Lu$_{2}$Co$_{2}$O$_{7}$ [Fd$\bar{3}$m, cubic] by DFT (r2SCAN) → E$_{form}$ -2.37 eV atom⁻¹
TiSi [P6$_{3}$/mmc, hexagonal] by DFT (r2SCAN) → volume 16.6 Å^3/atom
BaTe$_{3}$ [P$\bar{4}$2$_{1}$m, tetragonal] by a search for surface states (r2SCAN+rVV10) → calculated extent of unoccupied surface states into the band gap 0.00 eV, calculated in-gap extent of occupied surface states above the bulk VBM 0.15 eV, calculated part of the energy gap E$_{g}$ taken up by surface states 0.15 eV
HfFe [Pm-3m] by DFT (r2SCAN) → compression modulus 157 GPa